Relaxed structures from a DFT study of a vacancy of Te in ZnTe (F-43m)

They can include metastable forms and reference structures, such as a clean host or a free molecule. Learned potentials proposed many of the starting structures, and made any amorphous part.

A periodic cell (Te107Zn108), relaxed in HSE06:
215
Lattice="0 0 18.3418 0 18.3418 0 -18.3418 0 0" pbc="T T T"
Zn -12.235 0.004 0.005
Zn -6.112 0.053 0.046
Zn -15.338 3.016 0.023
Zn -9.171 3.058 0
Zn -12.243 6.096 0.006
Zn -0.013 6.097 0.013
Zn -15.286 9.164 0.001
Zn -12.242 12.249 0
Zn -0.019 12.182 0.019
Zn -9.171 15.295 0.001
Zn -0.627 18.2 0.624
Te -16.896 1.487 1.52
Te -10.699 1.528 1.528
Te -4.504 1.486 1.538
Te -13.776 4.563 1.528
Te -7.623 4.563 1.529
Te -1.529 4.564 1.528
Te -16.809 7.634 1.528
Te -10.699 7.626 1.529
Te -4.59 7.634 1.529
Te -13.746 10.69 1.526
Te -7.652 10.691 1.531
Te -1.528 10.656 1.529
Te -16.79 13.733 1.496
Te -10.699 13.764 1.528
Te -13.765 16.815 1.53
Te -7.634 16.815 1.526
Te -4.606 13.736 1.561
Zn -2.43 18.2 2.427
Zn -15.288 0.053 3.009
Zn -6.062 3.017 3.035
Zn -3.044 6.097 3.044
Zn -3.038 12.182 3.038
Zn -9.164 0.003 3.051
Zn -18.307 3.061 3.092
Zn -12.228 3.058 3.057
Zn -15.27 6.116 3.06
Zn -9.156 6.096 3.051
Zn -18.327 9.144 3.072
Zn -12.208 9.169 3.062
Zn -6.112 9.164 3.055
Zn -15.261 12.204 3.065
Zn -9.157 12.25 3.056
Zn -12.228 15.295 3.055
Zn -6.07 15.369 3.104
Zn -18.038 15 3.36
Te -4.36 16.911 4.359
Te -1.537 1.486 4.502
Te -13.759 1.531 4.587
Te -7.611 1.512 4.569
Te -16.797 4.611 4.602
Te -10.688 4.575 4.586
Te -4.576 4.577 4.576
Te -13.741 7.646 4.591
Te -7.639 7.637 4.584
Te -1.529 7.634 4.59
Te -16.808 10.693 4.591
Te -10.685 10.712 4.584
Te -4.585 10.701 4.586
Te -1.561 13.733 4.609
Te -13.754 13.759 4.587
Te -7.615 13.784 4.572
Te -10.694 16.815 4.583
Te -16.786 16.864 4.613
Zn -5.979 18.301 5.978
Zn -12.224 0.003 6.107
Zn -0.048 0.053 6.111
Zn -9.148 3.037 6.102
Zn -3.034 3.016 6.061
Zn -15.282 3.065 6.117
Zn -18.338 6.116 6.129
Zn -12.216 6.106 6.116
Zn -6.104 6.102 6.104
Zn -15.273 9.165 6.126
Zn -9.164 9.172 6.111
Zn -3.056 9.164 6.112
Zn -18.334 12.204 6.138
Zn -12.218 12.233 6.119
Zn -6.111 12.246 6.111
Zn -15.265 15.289 6.134
Zn -9.151 15.298 6.112
Zn -3.106 15.369 6.069
Te -16.812 1.531 7.64
Te -10.69 1.523 7.638
Te -4.569 1.513 7.611
Te -7.636 4.578 7.636
Te -1.529 4.563 7.622
Te -10.693 7.644 7.643
Te -4.584 7.637 7.64
Te -13.75 10.706 7.649
Te -7.635 10.707 7.636
Te -16.812 13.759 7.644
Te -10.688 13.769 7.64
Te -4.572 13.784 7.615
Te -7.579 16.837 7.578
Te -1.527 16.815 7.634
Te -13.748 4.583 7.651
Te -16.808 7.646 7.658
Te -1.531 10.69 7.653
Te -13.747 16.82 7.652
Zn -6.102 3.037 9.147
Zn -9.14 18.329 9.139
Zn -15.292 0.003 9.174
Zn -3.052 0.004 9.163
Zn -12.223 3.046 9.176
Zn 0 3.057 9.17
Zn -15.283 6.105 9.183
Zn -9.166 6.107 9.166
Zn -3.051 6.095 9.156
Zn -18.337 9.169 9.19
Zn -12.224 9.169 9.174
Zn -6.111 9.172 9.164
Zn -15.28 12.233 9.18
Zn -9.168 12.231 9.167
Zn -3.057 12.249 9.157
Zn -12.219 15.288 9.18
Zn -6.113 15.298 9.151
Zn -0.002 15.295 9.17
Te -13.761 1.523 10.709
Te -7.638 1.523 10.69
Te -1.528 1.528 10.699
Te -16.813 4.575 10.711
Te -10.699 4.584 10.699
Te -4.585 4.575 10.688
Te -13.756 7.644 10.706
Te -7.642 7.644 10.693
Te -1.528 7.626 10.699
Te -16.814 10.712 10.714
Te -10.699 10.705 10.7
Te -4.584 10.712 10.686
Te -13.759 13.769 10.71
Te -7.64 13.769 10.689
Te -1.528 13.764 10.699
Te -16.816 16.815 10.704
Te -10.7 16.829 10.699
Te -4.583 16.815 10.694
Zn -6.108 0.003 12.223
Zn -0.005 0.003 12.235
Zn -9.176 3.046 12.222
Zn -3.057 3.058 12.228
Zn -12.233 6.107 12.232
Zn -6.116 6.106 12.216
Zn -0.006 6.096 12.243
Zn -15.287 9.172 12.234
Zn -9.174 9.169 12.224
Zn -3.062 9.169 12.209
Zn -12.231 12.231 12.231
Zn -6.119 12.233 12.218
Zn 0 12.25 12.242
Zn -15.286 15.298 12.247
Zn -9.18 15.288 12.218
Zn -3.056 15.295 12.228
Zn -15.297 3.037 12.251
Zn -12.259 18.329 12.259
Te -7.651 4.583 13.748
Te -4.59 7.645 13.742
Te -1.526 10.691 13.747
Te -7.652 16.82 13.746
Te -16.83 1.512 13.787
Te -10.709 1.524 13.761
Te -4.587 1.531 13.758
Te -13.763 4.578 13.763
Te -1.528 4.563 13.776
Te -16.815 7.637 13.76
Te -10.705 7.644 13.756
Te -13.763 10.707 13.763
Te -7.648 10.706 13.75
Te -16.827 13.784 13.784
Te -10.71 13.769 13.759
Te -4.586 13.759 13.755
Te -13.82 16.837 13.82
Te -1.531 16.815 13.764
Zn -9.175 0.003 15.291
Zn -3.011 0.053 15.287
Zn -12.251 3.037 15.296
Zn -0.022 3.017 15.336
Zn -6.117 3.065 15.282
Zn -15.294 6.102 15.294
Zn -9.183 6.106 15.282
Zn -3.06 6.116 15.27
Zn -12.234 9.172 15.287
Zn -6.126 9.165 15.273
Zn -0.001 9.164 15.286
Zn -15.288 12.245 15.287
Zn -9.18 12.233 15.28
Zn -3.065 12.206 15.262
Zn -12.248 15.298 15.286
Zn -6.135 15.289 15.264
Zn -18.295 15.368 15.329
Zn -15.42 18.302 15.42
Te -13.788 1.513 16.83
Te -7.641 1.531 16.811
Te -16.822 4.577 16.823
Te -10.711 4.575 16.813
Te -4.601 4.61 16.798
Te -13.759 7.637 16.815
Te -7.657 7.645 16.809
Te -1.527 7.634 16.809
Te -16.813 10.701 16.813
Te -10.713 10.712 16.815
Te -4.59 10.693 16.808
Te -1.496 13.735 16.793
Te -13.784 13.784 16.827
Te -7.644 13.759 16.812
Te -10.704 16.815 16.816
Te -4.613 16.865 16.785
Te -1.519 1.486 16.894
Te -17.039 16.911 17.038
Zn -3.354 15.011 18.045
Zn -3.092 3.058 18.307
Zn -6.129 6.116 18.338
Zn -3.072 9.144 18.327
Zn -9.19 9.169 18.337
Zn -6.136 12.206 18.334
Zn -15.329 15.369 18.293

A periodic cell (Te107Zn108, charge +2), relaxed in HSE06:
215
Lattice="0 0 18.3418 0 18.3418 0 -18.3418 0 0" pbc="T T T"
Zn -3.048 3.124 0.009
Zn -0.011 12.162 0.01
Zn -15.219 15.296 0.01
Zn -6.181 18.332 0.009
Te -10.699 1.536 1.528
Te -4.616 1.559 1.486
Te -13.743 4.598 1.535
Te -7.656 4.599 1.521
Te -1.529 4.622 1.528
Te -16.806 7.642 1.528
Te -10.7 7.643 1.528
Te -4.593 7.643 1.528
Te -13.743 10.686 1.522
Te -7.655 10.687 1.535
Te -1.528 10.662 1.528
Te -16.783 13.726 1.487
Te -10.699 13.749 1.528
Te -13.719 16.813 1.528
Te -7.679 16.814 1.528
Te -16.783 1.558 1.57
Te -4.615 13.727 1.57
Zn -0.011 3.123 3.046
Zn -3.046 12.163 3.046
Zn -6.18 15.296 3.046
Zn -15.219 18.331 3.046
Zn -9.192 0.015 3.071
Zn -12.221 3.065 3.059
Zn -6.152 3.095 3.064
Zn -15.277 6.121 3.059
Zn -9.179 6.122 3.064
Zn -3.072 6.135 3.071
Zn -18.327 9.15 3.071
Zn -12.22 9.163 3.064
Zn -6.122 9.164 3.06
Zn -15.247 12.19 3.065
Zn -9.178 12.22 3.06
Zn -12.207 15.27 3.071
Zn -3.426 0.37 3.424
Zn -17.973 14.916 3.425
Te -13.75 1.533 4.59
Te -7.643 1.53 4.587
Te -1.486 1.558 4.615
Te -16.809 4.591 4.59
Te -10.699 4.587 4.589
Te -4.587 4.586 4.587
Te -13.754 7.643 4.589
Te -7.644 7.642 4.589
Te -1.528 7.642 4.593
Te -16.811 10.698 4.587
Te -10.7 10.698 4.589
Te -4.59 10.694 4.59
Te -1.57 13.726 4.615
Te -13.755 13.754 4.587
Te -7.648 13.752 4.59
Te -10.699 16.813 4.593
Te -4.615 16.772 4.615
Te -16.783 16.854 4.615
Zn -12.221 0.003 6.122
Zn -15.28 3.062 6.118
Zn -9.175 3.065 6.121
Zn -18.339 6.121 6.122
Zn -12.226 6.116 6.119
Zn -6.122 6.117 6.121
Zn -15.277 9.168 6.121
Zn -9.173 9.169 6.119
Zn -3.06 9.164 6.122
Zn -12.224 12.22 6.122
Zn -6.119 12.223 6.118
Zn -9.178 15.282 6.122
Zn -6.151 0.008 6.151
Zn -3.065 3.094 6.151
Zn -18.334 12.19 6.151
Zn -15.247 15.277 6.151
Zn -3.047 15.296 6.179
Zn -0.01 18.331 6.18
Te -16.808 1.533 7.648
Te -10.699 1.532 7.644
Te -4.587 1.53 7.643
Te -13.756 4.585 7.642
Te -7.644 4.587 7.644
Te -16.809 7.643 7.644
Te -10.699 7.643 7.644
Te -4.589 7.642 7.644
Te -13.754 10.697 7.644
Te -7.642 10.699 7.642
Te -16.811 13.754 7.643
Te -10.7 13.752 7.644
Te -4.59 13.752 7.648
Te -1.522 4.598 7.655
Te -1.535 10.686 7.655
Te -13.743 16.819 7.655
Te -7.655 16.807 7.655
Te -1.528 16.813 7.679
Zn -15.277 0.003 9.178
Zn -9.179 0.007 9.178
Zn -3.072 0.015 9.191
Zn -18.339 3.065 9.178
Zn -12.227 3.062 9.172
Zn -6.122 3.065 9.173
Zn -15.28 6.116 9.172
Zn -9.174 6.117 9.173
Zn -3.064 6.122 9.178
Zn -18.335 9.163 9.178
Zn -12.225 9.168 9.173
Zn -6.119 9.17 9.172
Zn -15.277 12.22 9.174
Zn -9.173 12.223 9.172
Zn -3.06 12.22 9.178
Zn -18.327 15.27 9.191
Zn -12.22 15.278 9.178
Zn -6.122 15.282 9.178
Te -13.754 1.532 10.7
Te -7.645 1.533 10.698
Te -1.529 1.536 10.699
Te -16.81 4.587 10.7
Te -10.7 4.587 10.699
Te -4.589 4.588 10.698
Te -13.755 7.643 10.699
Te -7.644 7.643 10.699
Te -1.528 7.643 10.699
Te -16.809 10.698 10.699
Te -10.699 10.698 10.699
Te -4.589 10.698 10.7
Te -1.528 13.749 10.699
Te -13.754 13.752 10.698
Te -7.644 13.753 10.7
Te -16.806 16.813 10.699
Te -10.699 16.813 10.699
Te -4.593 16.813 10.699
Zn -18.328 0.015 12.207
Zn -12.22 0.007 12.219
Zn -6.123 0.003 12.219
Zn -15.277 3.065 12.224
Zn -9.173 3.063 12.225
Zn -3.06 3.066 12.219
Zn -18.335 6.122 12.219
Zn -12.225 6.117 12.225
Zn -6.119 6.116 12.225
Zn -15.28 9.17 12.226
Zn -9.174 9.168 12.225
Zn -3.064 9.164 12.219
Zn -18.339 12.22 12.22
Zn -12.226 12.223 12.226
Zn -6.122 12.221 12.224
Zn -15.277 15.282 12.22
Zn -9.179 15.278 12.219
Zn -3.072 15.27 12.207
Te -4.591 1.534 13.749
Te -1.535 4.599 13.743
Te -1.522 10.687 13.743
Te -13.743 16.807 13.743
Te -7.656 16.82 13.742
Te -1.529 16.814 13.719
Te -16.812 1.53 13.755
Te -10.7 1.533 13.754
Te -13.755 4.587 13.754
Te -7.643 4.586 13.755
Te -16.81 7.642 13.754
Te -10.7 7.643 13.754
Te -4.589 7.644 13.754
Te -13.756 10.699 13.756
Te -7.644 10.698 13.754
Te -16.809 13.752 13.75
Te -10.698 13.753 13.754
Te -4.587 13.755 13.756
Zn -15.248 0.008 15.247
Zn -18.334 3.095 15.246
Zn -3.065 12.191 15.247
Zn -6.152 15.277 15.246
Zn -0.011 15.296 15.218
Zn -3.048 18.332 15.218
Zn -9.179 0.003 15.276
Zn -12.225 3.065 15.276
Zn -6.119 3.063 15.279
Zn -15.277 6.117 15.277
Zn -9.173 6.116 15.279
Zn -3.06 6.122 15.276
Zn -18.339 9.164 15.276
Zn -12.227 9.17 15.279
Zn -6.122 9.168 15.277
Zn -15.28 12.223 15.28
Zn -9.174 12.22 15.277
Zn -12.221 15.282 15.276
Te -13.756 1.53 16.811
Te -7.649 1.534 16.808
Te -1.571 1.559 16.782
Te -16.812 4.586 16.811
Te -10.7 4.588 16.809
Te -4.591 4.592 16.808
Te -13.755 7.642 16.809
Te -7.645 7.644 16.809
Te -1.529 7.643 16.806
Te -16.809 10.694 16.809
Te -10.699 10.698 16.809
Te -4.587 10.699 16.811
Te -1.487 13.727 16.784
Te -13.75 13.752 16.809
Te -7.643 13.755 16.811
Te -16.784 16.772 16.784
Te -10.699 16.814 16.805
Te -4.616 16.856 16.782
Zn -17.974 0.37 17.973
Zn -3.426 14.917 17.972
Zn -12.207 0.015 18.326
Zn -15.248 3.094 18.333
Zn -9.179 3.066 18.338
Zn -18.328 6.135 18.327
Zn -12.22 6.122 18.335
Zn -6.123 6.122 18.338
Zn -15.277 9.164 18.339
Zn -9.179 9.164 18.335
Zn -3.072 9.151 18.327
Zn -12.221 12.22 18.338
Zn -6.151 12.191 18.334
Zn -9.192 15.27 18.326

A periodic cell (Te107Zn108, charge +1, net moment 1 μB), relaxed in HSE06:
215
Lattice="0 0 18.3418 0 18.3418 0 -18.3418 0 0" pbc="T T T"
Zn -6.138 0.044 0.037
Zn -15.268 3.081 0
Zn -9.172 3.069 0.002
Zn -3.1 3.081 0.038
Zn -12.225 6.122 -0.001
Zn -6.125 6.116 0.002
Zn -0.003 6.119 0.001
Zn -15.286 9.17 0.003
Zn -9.178 9.169 -0.001
Zn -12.226 12.229 0.003
Zn -6.138 12.211 0
Zn -0.017 12.188 0.015
Zn -15.244 15.302 0.015
Zn -9.176 15.288 0.001
Te -10.697 1.535 1.531
Te -4.539 1.482 1.547
Te -13.75 4.594 1.535
Te -7.63 4.574 1.533
Te -1.531 4.593 1.53
Te -16.813 7.641 1.53
Te -10.697 7.641 1.533
Te -4.592 7.64 1.531
Te -13.755 10.698 1.528
Te -7.651 10.694 1.535
Te -1.531 10.672 1.531
Te -16.812 13.755 1.505
Te -10.698 13.756 1.53
Te -13.729 16.817 1.531
Te -7.65 16.816 1.53
Te -16.799 1.559 1.577
Te -4.616 13.742 1.578
Zn -2.862 18.145 2.854
Zn -3.051 12.183 3.049
Zn -15.24 18.336 3.049
Zn -9.173 0.007 3.062
Zn -6.09 3.033 3.051
Zn -12.222 3.062 3.06
Zn -0.039 3.081 3.099
Zn -15.285 6.118 3.062
Zn -9.163 6.107 3.056
Zn -3.063 6.116 3.062
Zn -18.335 9.154 3.071
Zn -12.225 9.168 3.063
Zn -6.119 9.165 3.06
Zn -15.27 12.214 3.067
Zn -9.175 12.228 3.062
Zn -12.211 15.278 3.071
Zn -6.138 15.324 3.099
Zn -18.093 15.036 3.351
Te -1.549 1.479 4.534
Te -4.537 16.833 4.535
Te -13.755 1.535 4.591
Te -7.634 1.526 4.582
Te -16.814 4.592 4.591
Te -10.696 4.586 4.588
Te -4.582 4.578 4.582
Te -13.758 7.644 4.589
Te -7.643 7.639 4.588
Te -1.531 7.64 4.591
Te -16.817 10.703 4.588
Te -10.701 10.701 4.589
Te -4.591 10.698 4.591
Te -1.578 13.74 4.617
Te -13.759 13.76 4.588
Te -7.649 13.757 4.591
Te -10.697 16.816 4.591
Te -16.797 16.863 4.617
Zn -12.222 0.004 6.118
Zn -0.04 0.043 6.136
Zn -3.05 3.031 6.086
Zn -15.289 3.064 6.12
Zn -9.164 3.056 6.111
Zn -12.226 6.115 6.116
Zn -6.112 6.108 6.111
Zn -0.003 6.116 6.124
Zn -15.283 9.171 6.12
Zn -9.172 9.169 6.116
Zn -3.061 9.165 6.118
Zn -12.227 12.226 6.12
Zn -6.121 12.232 6.12
Zn 0 12.21 6.139
Zn -15.266 15.285 6.138
Zn -9.172 15.288 6.124
Zn -3.1 15.325 6.136
Zn -6.088 18.336 6.087
Te -16.814 1.534 7.647
Te -10.696 1.532 7.643
Te -4.582 1.526 7.633
Te -13.756 4.587 7.644
Te -7.642 4.585 7.641
Te -1.533 4.573 7.629
Te -16.814 7.645 7.646
Te -10.7 7.644 7.644
Te -4.588 7.639 7.642
Te -13.758 10.701 7.646
Te -7.644 10.699 7.644
Te -16.816 13.76 7.644
Te -10.702 13.758 7.646
Te -4.591 13.758 7.647
Te -7.63 16.818 7.629
Te -1.531 16.816 7.649
Te -1.536 10.693 7.651
Te -13.75 16.821 7.651
Zn -15.285 0.006 9.173
Zn -9.163 -0.001 9.162
Zn -3.064 0.007 9.172
Zn -12.226 3.06 9.171
Zn -6.112 3.056 9.163
Zn -0.003 3.068 9.171
Zn -15.283 6.117 9.173
Zn -9.171 6.114 9.17
Zn -3.056 6.107 9.162
Zn -12.228 9.171 9.173
Zn -6.116 9.169 9.171
Zn 0.001 9.168 9.178
Zn -15.284 12.228 9.174
Zn -9.173 12.227 9.173
Zn -3.063 12.228 9.174
Zn -12.225 15.284 9.178
Zn -6.125 15.288 9.171
Zn -0.003 15.288 9.175
Te -13.758 1.532 10.701
Te -7.643 1.532 10.695
Te -1.532 1.535 10.696
Te -16.815 4.589 10.701
Te -10.701 4.588 10.7
Te -4.589 4.587 10.695
Te -13.758 7.646 10.702
Te -7.645 7.644 10.7
Te -1.533 7.641 10.697
Te -16.815 10.703 10.703
Te -10.702 10.702 10.702
Te -4.589 10.701 10.701
Te -13.76 13.759 10.703
Te -7.646 13.758 10.701
Te -1.53 13.756 10.698
Te -16.813 16.815 10.698
Te -10.697 16.818 10.697
Te -4.592 16.817 10.696
Zn -18.335 0.015 12.21
Zn -12.226 0.006 12.224
Zn -6.12 0.005 12.22
Zn -15.284 3.064 12.227
Zn -9.172 3.06 12.225
Zn -3.061 3.063 12.22
Zn -12.228 6.117 12.227
Zn -6.117 6.116 12.225
Zn 0.001 6.122 12.224
Zn -15.285 9.173 12.229
Zn -9.174 9.171 12.227
Zn -3.063 9.169 12.224
Zn -12.23 12.229 12.229
Zn -6.12 12.227 12.227
Zn -0.004 12.229 12.226
Zn -15.286 15.289 12.226
Zn -9.179 15.284 12.224
Zn -3.072 15.279 12.211
Te -1.536 4.595 13.749
Te -7.652 16.821 13.749
Te -1.532 16.817 13.729
Te -16.818 1.531 13.76
Te -10.702 1.533 13.757
Te -4.592 1.536 13.753
Te -13.759 4.589 13.758
Te -7.645 4.588 13.755
Te -16.815 7.646 13.759
Te -10.702 7.646 13.758
Te -4.589 7.645 13.757
Te -13.761 10.704 13.76
Te -7.646 10.702 13.758
Te -1.529 10.7 13.756
Te -16.817 13.76 13.76
Te -10.703 13.759 13.759
Te -4.588 13.761 13.76
Te -13.757 16.814 13.756
Zn -0.016 15.301 15.244
Zn -3.052 18.337 15.239
Zn -15.273 0.01 15.272
Zn -9.175 0.006 15.283
Zn -12.228 3.064 15.282
Zn -6.122 3.065 15.287
Zn -0.001 3.083 15.266
Zn -15.285 6.118 15.284
Zn -9.174 6.117 15.282
Zn -3.063 6.118 15.283
Zn -12.23 9.173 15.285
Zn -6.121 9.172 15.282
Zn -0.004 9.17 15.285
Zn -15.287 12.23 15.286
Zn -9.175 12.228 15.284
Zn -3.066 12.217 15.273
Zn -12.226 15.289 15.285
Zn -6.139 15.286 15.266
Te -13.76 1.531 16.817
Te -7.649 1.535 16.813
Te -1.579 1.561 16.796
Te -16.817 4.587 16.816
Te -10.702 4.59 16.814
Te -4.592 4.592 16.813
Te -13.76 7.646 16.815
Te -7.646 7.646 16.814
Te -1.53 7.642 16.812
Te -16.817 10.703 16.816
Te -10.703 10.703 16.815
Te -4.588 10.704 16.817
Te -13.76 13.76 16.816
Te -7.644 13.76 16.816
Te -1.507 13.76 16.816
Te -16.816 16.792 16.816
Te -10.698 16.815 16.812
Te -4.618 16.864 16.797
Zn -18.106 0.287 18.103
Zn -3.343 15.051 18.105
Zn -12.211 0.015 18.334
Zn -3.072 9.155 18.334

A periodic cell (Te107Zn108, charge +1, net moment 1 μB), relaxed in HSE06:
215
Lattice="0 0 18.3418 0 18.3418 0 -18.3418 0 0" pbc="T T T"
Zn -6.139 0.04 0.037
Zn -15.268 3.077 0
Zn -9.172 3.064 0.002
Zn -3.101 3.078 0.038
Zn -12.225 6.117 -0.001
Zn -6.126 6.111 0.002
Zn -0.003 6.115 0.001
Zn -15.286 9.165 0.003
Zn -9.179 9.164 -0.001
Zn -12.226 12.224 0.003
Zn -6.138 12.207 0.001
Zn -0.017 12.183 0.015
Zn -15.244 15.297 0.015
Zn -9.176 15.283 0.002
Te -10.697 1.53 1.531
Te -4.54 1.479 1.546
Te -13.75 4.59 1.535
Te -7.631 4.57 1.533
Te -1.531 4.589 1.53
Te -16.813 7.637 1.53
Te -10.697 7.636 1.533
Te -4.592 7.636 1.531
Te -13.755 10.694 1.529
Te -7.651 10.689 1.535
Te -1.531 10.668 1.531
Te -16.812 13.75 1.506
Te -10.698 13.751 1.53
Te -13.729 16.812 1.531
Te -7.65 16.812 1.53
Te -16.799 1.555 1.578
Te -4.616 13.737 1.578
Zn -2.862 18.144 2.855
Zn -3.051 12.178 3.049
Zn -15.24 18.331 3.05
Zn -9.173 0.002 3.062
Zn -6.09 3.029 3.051
Zn -12.222 3.058 3.06
Zn -0.039 3.077 3.099
Zn -15.285 6.113 3.062
Zn -9.164 6.102 3.056
Zn -3.064 6.112 3.063
Zn -18.335 9.15 3.071
Zn -12.225 9.163 3.063
Zn -6.119 9.161 3.06
Zn -15.27 12.209 3.067
Zn -9.175 12.224 3.062
Zn -12.211 15.273 3.071
Zn -6.138 15.32 3.099
Zn -18.093 15.031 3.351
Te -1.548 1.476 4.535
Te -4.537 16.829 4.535
Te -13.755 1.53 4.591
Te -7.634 1.521 4.582
Te -16.814 4.588 4.591
Te -10.696 4.582 4.588
Te -4.582 4.573 4.582
Te -13.758 7.64 4.589
Te -7.643 7.635 4.588
Te -1.531 7.636 4.591
Te -16.817 10.698 4.588
Te -10.701 10.696 4.589
Te -4.592 10.694 4.591
Te -1.578 13.735 4.617
Te -13.759 13.756 4.588
Te -7.649 13.753 4.591
Te -10.697 16.812 4.591
Te -16.797 16.858 4.617
Zn -12.222 0 6.118
Zn -0.04 0.039 6.136
Zn -3.05 3.027 6.087
Zn -15.289 3.06 6.12
Zn -9.164 3.051 6.112
Zn -12.226 6.111 6.116
Zn -6.112 6.103 6.112
Zn -0.003 6.111 6.124
Zn -15.283 9.166 6.121
Zn -9.172 9.165 6.116
Zn -3.061 9.161 6.118
Zn -12.227 12.222 6.121
Zn -6.121 12.228 6.12
Zn 0 12.205 6.139
Zn -15.266 15.281 6.139
Zn -9.172 15.284 6.124
Zn -3.1 15.321 6.136
Zn -6.088 18.331 6.087
Te -16.814 1.53 7.648
Te -10.696 1.527 7.643
Te -4.583 1.521 7.633
Te -13.756 4.583 7.644
Te -7.642 4.581 7.641
Te -1.534 4.569 7.629
Te -16.814 7.641 7.646
Te -10.7 7.639 7.645
Te -4.588 7.635 7.643
Te -13.758 10.697 7.646
Te -7.644 10.695 7.644
Te -16.816 13.755 7.644
Te -10.702 13.753 7.646
Te -4.591 13.753 7.647
Te -7.63 16.814 7.629
Te -1.531 16.812 7.649
Te -1.536 10.688 7.652
Te -13.75 16.816 7.652
Zn -15.285 0.002 9.174
Zn -3.064 0.002 9.172
Zn -12.226 3.055 9.171
Zn -6.112 3.051 9.163
Zn -0.003 3.064 9.171
Zn -15.283 6.112 9.173
Zn -9.171 6.11 9.17
Zn -3.056 6.102 9.162
Zn -12.228 9.167 9.174
Zn -6.116 9.165 9.171
Zn 0.001 9.164 9.178
Zn -15.284 12.223 9.174
Zn -9.173 12.222 9.173
Zn -3.063 12.224 9.174
Zn -12.225 15.279 9.178
Zn -6.125 15.284 9.171
Zn -0.003 15.283 9.175
Zn -9.163 18.337 9.162
Te -13.758 1.528 10.701
Te -7.643 1.527 10.695
Te -1.532 1.53 10.696
Te -16.815 4.585 10.701
Te -10.701 4.584 10.7
Te -4.589 4.582 10.695
Te -13.758 7.641 10.702
Te -7.645 7.64 10.7
Te -1.533 7.636 10.697
Te -16.815 10.699 10.703
Te -10.702 10.697 10.702
Te -4.589 10.697 10.701
Te -13.76 13.754 10.703
Te -7.646 13.753 10.701
Te -1.53 13.752 10.698
Te -16.813 16.811 10.698
Te -10.698 16.814 10.697
Te -4.592 16.812 10.696
Zn -18.335 0.011 12.211
Zn -12.226 0.001 12.224
Zn -6.12 0 12.221
Zn -15.284 3.059 12.227
Zn -9.172 3.055 12.225
Zn -3.061 3.058 12.221
Zn -12.228 6.113 12.227
Zn -6.117 6.111 12.225
Zn 0.001 6.118 12.224
Zn -15.285 9.169 12.229
Zn -9.174 9.167 12.227
Zn -3.063 9.165 12.224
Zn -12.23 12.224 12.229
Zn -6.121 12.223 12.227
Zn -0.004 12.225 12.226
Zn -15.286 15.285 12.226
Zn -9.179 15.28 12.224
Zn -3.072 15.274 12.211
Te -1.536 4.591 13.749
Te -7.652 16.817 13.749
Te -1.532 16.813 13.73
Te -16.818 1.527 13.76
Te -10.702 1.528 13.757
Te -4.593 1.531 13.753
Te -13.759 4.585 13.758
Te -7.645 4.584 13.755
Te -16.815 7.642 13.759
Te -10.703 7.641 13.758
Te -4.589 7.641 13.757
Te -13.761 10.7 13.761
Te -7.646 10.697 13.758
Te -1.529 10.696 13.756
Te -16.817 13.756 13.76
Te -10.703 13.754 13.759
Te -4.588 13.757 13.76
Te -13.757 16.81 13.756
Zn -0.016 15.297 15.245
Zn -3.052 18.333 15.239
Zn -15.273 0.005 15.272
Zn -9.175 0.002 15.283
Zn -12.228 3.06 15.283
Zn -6.122 3.061 15.287
Zn -0.001 3.078 15.266
Zn -15.285 6.114 15.284
Zn -9.174 6.112 15.283
Zn -3.063 6.114 15.283
Zn -12.23 9.169 15.285
Zn -6.121 9.167 15.283
Zn -0.004 9.165 15.285
Zn -15.287 12.226 15.286
Zn -9.175 12.224 15.284
Zn -3.066 12.212 15.273
Zn -12.226 15.284 15.285
Zn -6.139 15.282 15.266
Te -13.76 1.527 16.817
Te -7.649 1.531 16.813
Te -1.579 1.557 16.797
Te -16.817 4.582 16.816
Te -10.702 4.585 16.814
Te -4.592 4.588 16.813
Te -13.76 7.642 16.815
Te -7.646 7.641 16.814
Te -1.53 7.637 16.812
Te -16.817 10.699 16.817
Te -10.703 10.698 16.815
Te -4.588 10.699 16.817
Te -13.76 13.756 16.817
Te -7.644 13.755 16.816
Te -1.507 13.755 16.816
Te -16.816 16.787 16.816
Te -10.698 16.811 16.812
Te -4.618 16.86 16.797
Zn -18.105 0.283 18.102
Zn -3.344 15.045 18.104
Zn -12.211 0.011 18.334
Zn -3.072 9.15 18.334
